Ru(CH3NC(CH2)NCH3)* → Ru* + CH3NC(CH2)NCH3* on Ru(10-11) | RPBE//rev-vdW-DF2 (remark: this method puts whole depositions too far uphill) | reaction energy for separately adsorbed reactants and products -0.09 eV